Simulation summary

At the r²SCAN+rVV10 level, NiCeRbSe₃ [Cmcm, no. 63] shows a CBM effective mass of 14.00 m₀.